Computed values

Compound & System & Method & Remark & Coverage-induced change in adsorption energy from the clean surface (positive if weaker) [eV] \\
\hline
Al(C2H5)3 adsorbed on Al-terminated θ-CuAl2(001) precovered with 1.1 dmap per nm² & 1.83 nm² cell, dmap: 1-dimethylamino-2-propoxide & RPBE//rev-vdW-DF2 & the same calculation in rev-vdW-DF2 missed its lab check on clean surfaces; it may split as it lands; the clean surface's cell may differ in width & 0.09 \\
HCOOH adsorbed on Mo(110) with an Cl precoverage of 8.9 nm⁻² & supercell area of 1.12 nm² & RPBE//rev-vdW-DF2 & the same calculation in rev-vdW-DF2 missed its lab check on clean surfaces; it binds differently on the clean surface & 0.76 \\
Ru(chd)(CO)3 adsorbed on Al-terminated RuAl(100) precovered with 14.9 Al per nm² & 1.61 nm² cell, chd: 1,3-cyclohexadiene & optB88-vdW//rev-vdW-DF2 & the same calculation in rev-vdW-DF2 missed its lab check on clean surfaces; the surface itself rearranges; the layer is metastable; it binds differently on the clean surface & 0.19 \\
SiH3N(CH3)2 adsorbed on Ni-terminated δ-Ni2Si(100) (axes b < a < c) precovered with 1.3 iPr-amd per nm² & 1.57 nm² cell, iPr-amd: N,N'-diisopropylacetamidinate & r2SCAN+rVV10//rev-vdW-DF2 & the same calculation in rev-vdW-DF2 missed its lab check on clean surfaces; the surface itself rearranges; the layer rearranges into a higher form than its reference, and a lower one may exist; an adsorbed state may be short-lived; it may split as it lands; the clean surface's cell may differ in width & 0.57 \\
Ru(acac)3 on the Si-covered Ru(0001) surface (Si coverage 15.7 nm⁻²) & 1.59 nm² cell, acac: acetylacetonate & rev-vdW-DF2 & this method missed its lab check on clean surfaces; the search may have missed a lower arrangement of the layer; it binds differently on the clean surface & 2.15 \\
Ni(Me-amd) adsorbed on Al/Ni-terminated NiAl(110) precovered with 4.9 CN per nm² & 1.64 nm² cell, Me-amd: N,N'-dimethylacetamidinate & rev-vdW-DF2 & this method missed its lab check on clean surfaces; the clean surface's cell may differ in width; it binds differently on the clean surface & -0.72 \\
adsorbed O$_2$ on Rh(111) with preadsorbed CO at 6.0 per nm² & supercell area of 1.01 nm² & r2SCAN+rVV10//rev-vdW-DF2 & the same calculation in rev-vdW-DF2 missed its lab check on clean surfaces; an adsorbed state may be short-lived; the slab's lower magnetic state isn't used & 0.22 \\
O$_2$ adsorbed on the Ir(111) surface with 1.9 preadsorbed acetylacetonate ligands per nm² & 1.61 nm² cell, acac: acetylacetonate & RPBE//rev-vdW-DF2 & the same calculation in rev-vdW-DF2 missed its lab check on clean surfaces; an adsorbed state may be short-lived; the clean surface's cell may differ in width & -0.04 \\
MoOCl$_4$* on Si-terminated tetragonal MoSi$_2$(112) with H* preadsorbed at 7.3 nm⁻² & supercell area of 1.24 nm² & r2SCAN+rVV10//rev-vdW-DF2 & the same calculation in rev-vdW-DF2 missed its lab check on clean surfaces; the layer rearranges into a higher form than its reference, and a lower one may exist; the surface itself rearranges; it may split as it lands & 0.71 \\
TiI4 adsorbed on Si-terminated C54-TiSi2(111) precovered with 8.8 Si per nm² & 1.36 nm² cell & rev-vdW-DF2 & this method missed its lab check on clean surfaces; an adsorbed state may be short-lived & 0.57 \\
Co(CO)$_3$ on Si-precovered (16.1 nm⁻²), Si-terminated CoSi$_2$(111) & supercell area of 1.12 nm² & RPBE//rev-vdW-DF2 & the same calculation in rev-vdW-DF2 missed its lab check on clean surfaces; an adsorbed state may be short-lived & 0.69 \\
HCl adsorbed on Ni/Si-terminated NiSi(111) precovered with 10.4 O per nm² & 1.16 nm² cell & optB88-vdW//rev-vdW-DF2 & the same calculation in rev-vdW-DF2 missed its lab check on clean surfaces; the surface itself rearranges; the layer rearranges into a lower form than its reference; the layer has a lower arrangement that the search missed; the search may have missed a lower arrangement of the layer; may include a further rebuilding of the surface; it binds differently on the clean surface & -0.03 \\